Calculated properties

formula & system & functional & surface formation energy [J/m²] \\
\hline
wurtzite magnesium telluride & (10$\bar{1}$0) surface, film 4.0 angstroms in thickness & DFT-PBEsol & 0.30 \\